Simulation summary

compound	space group	case	functional	result
BeCdHgTe3 (beryllium cadmium mercury telluride)	Cm	(0 1 0)-oriented surface, 4.3 Å thick film	DFT-r2SCAN	ionization energy 5.5 eV
Sn2Si6C7Ge	R3m	neutral C vacancy (site 6 of 7), 48-atom cell	DFT-r2SCAN	mean outward shift of the defect site's first shell of neighbours -0.106 Å; largest shift of a host atom 0.470 Å
Mn2Fe5Co intermetallic	P-6m2	-	DFT-PBEsol	density of states within about 0.2 eV of the Fermi level 1.289 states/eV per atom; spin polarisation near the Fermi level 1.98 %; shear modulus (Hill average) 187.4 GPa; Young's modulus (Hill average) 465.1 GPa; elastic constant C11 553.4 GPa; elastic constant C12 188.0 GPa
BaCaZn intermetallic	I4mm	(1 1 0)-oriented surface, 13.6 Å thick film	DFT-HSE06	calculated band gap 0.0 eV